Simulation summary

compound, case, functional, remark, charge state of lowest formation energy over the whole Ge band gap [e]
O dangling bond with a single Ge back-bond near the GeO2/Ge(111) interface, "z = 5.3 Å into amorphous GeO2, with z = 0 at interface 2", DFT-HSE06, one site in one model; shallow levels aren't counted, -1
near-interface O interstitial in Al2O3/Ge(001), "6.3 Å into the amorphous Al2O3 from interface 2, the lower (001) face of Ge against Al2O3, bonded to 1 Al + 1 O at charge 0", HISS, one site in one model; shallow levels aren't counted, 0.00